| Compound | Space group | Method | Thallium electric field gradient (V<sub>zz</sub>) [×10²¹ V/m²] | Tl-site field-gradient asymmetry parameter | Niobium electric field gradient (V<sub>zz</sub>) [×10²¹ V/m²] | Sulfur electric field gradient (V<sub>zz</sub>) [×10²¹ V/m²] | S-site field-gradient asymmetry parameter | S quadrupolar coupling magnitude [MHz] |
|---|---|---|---|---|---|---|---|---|
| NbS<sub>4</sub>Tl<sub>3</sub> | #217 | r2SCAN+rVV10 | -13.9 | 0.00 | 0.00 | -2.32 | 0.00 | 3.90 |